{"compound": "(Mg, O)-codoped rock-salt GaN with 8.33% of the cations replaced by Mg and 8.33% of the anions by O", "system": "unstressed, disorder represented by a single Ga44Mg4N44O4 quasirandom cell", "method": "DFT-PBEsol", "remark": "the same calculation in r2SCAN+rVV10 missed its lab check", "energy relative to the wurtzite-type (B4) structure [meV per formula unit]": 711.7}
{"compound": "Gd-doped zinc-blende GaN (41.7% of cations replaced)", "system": "unstressed, disorder represented by a single Ga28Gd20N48 quasirandom cell", "method": "DFT-PBEsol", "remark": "not checked against measurements", "energy relative to the wurtzite-type (B4) structure [meV per formula unit]": 68.0}
{"compound": "Mg/Sn co-doped zinc-blende AlN (4.17% Mg and 4.17% Sn, as fractions of cation sites)", "system": "unstressed, disorder represented by a single Al44Mg2Sn2N48 quasirandom cell", "method": "DFT-PBEsol", "remark": "not checked against measurements", "energy relative to the wurtzite-type (B4) structure [meV per formula unit]": 51.8}
{"compound": "Ca/Si co-doped rocksalt GaN with 4.17% Ca and 4.17% Si on the cation sites", "system": "unstressed, disorder represented by a single Ga44Ca2Si2N48 quasirandom cell", "method": "DFT-PBEsol", "remark": "the same calculation in r2SCAN+rVV10 missed its lab check", "energy relative to the wurtzite-type (B4) structure [meV per formula unit]": 777.9}
{"compound": "layered hexagonal (held flat) Al0.67Sc0.33N with Y on 4.17% of the cation sites", "system": "stress-free, one quasi-random Al30Sc16Y2N48 cell", "method": "DFT-PBEsol", "remark": "not checked against measurements", "energy relative to the wurtzite-type (B4) structure [meV per formula unit]": 51.8}
{"compound": "cubic rocksalt (B1) Zn0.67Mg0.33O with 16.7% beryllium substitution on the cation sublattice", "system": "unstressed, disorder represented by a single Zn24Mg16Be8O48 quasirandom cell", "method": "DFT-PBEsol", "remark": "the same calculation in r2SCAN+rVV10 missed its lab check", "energy relative to the wurtzite-type (B4) structure [meV per formula unit]": 149.2}
{"compound": "Ca/Zr co-substituted Al0.75Sc0.25N in the layered hexagonal phase, kept flat, with cation-site fractions of 2.08% and 2.08%, respectively", "system": "unstressed, disorder represented by a single Al34Sc12ZrCaN48 quasirandom cell", "method": "DFT (LDA)", "remark": "not checked against measurements", "energy relative to the wurtzite-type (B4) structure [meV per formula unit]": 66.8}
{"compound": "zinc blende AlN with B on 8.33% of the cation sites", "system": "stress-free, one quasi-random Al44B4N48 cell", "method": "DFT (LDA)", "remark": "not checked against measurements", "energy relative to the wurtzite-type (B4) structure [meV per formula unit]": 53.7}
{"compound": "cubic rocksalt (B1) AlN with 8.33% chromium substitution on the cation sublattice", "system": "unstressed, disorder represented by a single Al44Cr4N48 quasirandom cell", "method": "DFT-r2SCAN", "remark": "the same calculation in r2SCAN+rVV10 missed its lab check; an electronic state is unsure", "energy relative to the wurtzite-type (B4) structure [meV per formula unit]": 188.1}
{"compound": "Y-doped zinc-blende Al0.83Sc0.17N (12.5% of cations replaced)", "system": "unstressed, disorder represented by a single Al34Sc8Y6N48 quasirandom cell", "method": "DFT-PBEsol", "remark": "not checked against measurements", "energy relative to the wurtzite-type (B4) structure [meV per formula unit]": 97.3}
{"compound": "Ga-doped zinc-blende Al0.67Sc0.33N (33.3% of cations replaced)", "system": "unstressed, disorder represented by a single Sc16Al16Ga16N48 quasirandom cell", "method": "DFT-r2SCAN", "remark": "not checked against measurements", "energy relative to the wurtzite-type (B4) structure [meV per formula unit]": 76.9}
{"compound": "Mg/Hf co-doped zinc-blende AlN (12.5% Mg and 12.5% Hf, as fractions of cation sites)", "system": "unstressed, disorder represented by a single Al36Mg6Hf6N48 quasirandom cell", "method": "HSE06 on r2SCAN+rVV10 geometries", "remark": "not checked against measurements", "energy relative to the wurtzite-type (B4) structure [meV per formula unit]": 57.5}
{"compound": "Zn/Hf co-doped rocksalt GaN with 16.7% Zn and 16.7% Hf on the cation sites", "system": "unstressed, disorder represented by a single Ga32Zn8Hf8N48 quasirandom cell", "method": "DFT-r2SCAN", "remark": "the same calculation in r2SCAN+rVV10 missed its lab check", "energy relative to the wurtzite-type (B4) structure [meV per formula unit]": 575.6}
{"compound": "zinc-blende GaN co-doped with 4.17% Zn on the cation sublattice and 4.17% O on the anion sublattice", "system": "unstressed, disorder represented by a single Ga46Zn2N46O2 quasirandom cell", "method": "r2SCAN+rVV10", "remark": "not checked against measurements", "energy relative to the wurtzite-type (B4) structure [meV per formula unit]": 13.3}
{"compound": "layered hexagonal AlN (layers constrained to be planar) with 16.7% of all cations replaced by In, exclusively in alternate basal planes", "system": "fully relaxed Al40In8N48 supercell", "method": "r2SCAN+rVV10", "remark": "not checked against measurements", "energy relative to the wurtzite-type (B4) structure [meV per formula unit]": 334.2}
{"compound": "Zn/Si co-doped zinc-blende GaN (12.5% Zn and 12.5% Si, as fractions of cation sites)", "system": "unstressed, disorder represented by a single Ga36Zn6Si6N48 quasirandom cell", "method": "HSE06 on r2SCAN+rVV10 geometries", "remark": "not checked against measurements", "energy relative to the wurtzite-type (B4) structure [meV per formula unit]": -23.3}